Simulation summary

Calculations on the (111) surface of K2NaFeO3 (Cmme) with r²SCAN (remark: may be polar) yield a surface energy σ of 0.67 J/m².
Calculations on a (110) slab of V3AsO (Cmcm, orthorhombic) with r²SCAN yield a surface energy σ of 1.20 J/m².
Calculations on the (20-1) surface of YHg8Cd7O16 (C2/m) with r²SCAN yield a surface energy σ of 0.47 J/m².
Calculations on a (301) slab of Sb2Se2S (Pnma, orthorhombic) with r2SCAN+rVV10 yield a surface energy σ of 0.25 J/m².
With r²SCAN, we obtain for a (221) slab of Sc2Au2Sn (P4/mbm, tetragonal) a surface energy σ of 1.23 J/m².
With RPBE, we obtain for the (11-20) surface of Fe2Co3Ge (P-3m1) a surface energy σ of 1.68 J/m².
With r²SCAN, we obtain for a (100) slab of antiperovskite Sc3InN (Pm-3m, cubic) a surface energy σ of 1.45 J/m².
Calculations on a (201) slab of PbIn2S4 (Pnma, orthorhombic) with r²SCAN yield a surface energy σ of 0.45 J/m².
Calculations on a (103) slab of ScNiCu (Imma, orthorhombic) (spin polarization neglected) with r²SCAN yield a surface energy σ of 1.74 J/m².
With r2SCAN+U+rVV10, we obtain for a (01-12) slab of Cu3MgFe2O8 (R-3m, rhombohedral) a surface energy σ of 1.46 J/m².
Calculations on the (001) surface of stannite Ag2CdGeSe4 (I-42m) with r2SCAN+rVV10 yield a surface energy σ of 0.35 J/m².
With r²SCAN, we obtain for a (112) slab of Y2Ru5Ga9 (I4/mmm, tetragonal) a surface energy σ of 1.59 J/m².
Calculations on a (10-14) slab of NaRhSe2 (R-3m, rhombohedral) with r2SCAN+rVV10 yield a surface energy σ of 0.69 J/m².
Calculations on a (011) slab of Ag2CdGeS4 (Pc, monoclinic) with r2SCAN+rVV10 yield a surface energy σ of 0.42 J/m².
With r²SCAN, we obtain for a (310) slab of Ni3O4 (Fd-3m, cubic) a surface energy σ of 1.46 J/m².
Calculations on the (22-1) surface of RuGa15Bi8P8 (C2) with r2SCAN+rVV10 yield a surface energy σ of 0.73 J/m².
With PBEsol, we obtain for a (001) slab of NbCoB2 (Pnma, orthorhombic) (spin polarization neglected) a surface energy σ of 3.17 J/m².
Calculations on a (113) slab of Pt2PdSi (Cmcm, orthorhombic) with r²SCAN yield a surface energy σ of 1.61 J/m².
With r²SCAN, we obtain for the (10-11) surface of Mg2ZnP2 (P3m1) a surface energy σ of 0.60 J/m².
With r²SCAN, we obtain for a (10-12) slab of La5Sn3C (P63/mcm, hexagonal) a surface energy σ of 0.78 J/m².
With r²SCAN, we obtain for the (0001) surface of BiZnO3 (R3) a surface energy σ of 0.55 J/m².
Calculations on the (10-12) surface of InTi3N2 (P63/mmc) with r²SCAN yield a surface energy σ of 1.69 J/m².
With r²SCAN, we obtain for the (110) surface of NaMn7O12 (Im-3) a surface energy σ of 1.21 J/m².
Calculations on a (011) slab of SrCdO2 (Pnma, orthorhombic) with r²SCAN yield a surface energy σ of 1.05 J/m².
With r²SCAN, we obtain for a (20-21) slab of SrMg2Bi2 (P-3m1, trigonal) a surface energy σ of 0.52 J/m².
Calculations on a (112) slab of ordered Ag2Mg0.875Cd0.125GeO4 (I-4, tetragonal) with r²SCAN yield a surface energy σ of 0.89 J/m².
With r²SCAN, we obtain for a (201) slab of AlB15As8P8 (C2, monoclinic) a surface energy σ of 1.56 J/m².
With r2SCAN+rVV10, we obtain for the (312) surface of Th2Ge (I4/mcm) a surface energy σ of 1.57 J/m².
With r²SCAN, we obtain for the (211) surface of Mn3Ni12As (Im-3m) a surface energy σ of 2.24 J/m².
With r²SCAN, we obtain for a (20-1) slab of Ca2OsSi2 (C2/m, monoclinic) a surface energy σ of 0.64 J/m².
With r²SCAN, we obtain for a (112) slab of scheelite thorium germanate a surface energy σ of 1.19 J/m².
With r²SCAN, we obtain for a (310) slab of Ho3Co4Ga4 (I-43m, cubic) (spin polarization neglected) a surface energy σ of 1.70 J/m².